First-principles data

[r2SCAN] VIr₂TeSe₅ (space group No. 8) (remark: doubtful: a missing or small moment may come from starting with too little spin, or none): energy of mixing from VIr2Te6 and VIr2Se6 in the C2/m structure = -9.028 meV/atom
[r2SCAN] VIr₂Te₄Se₂ (space group No. 8) (remark: doubtful: a missing or small moment may come from starting with too little spin, or none): energy of mixing from VIr2Te6 and VIr2Se6 in the C2/m structure = 18.11 meV/atom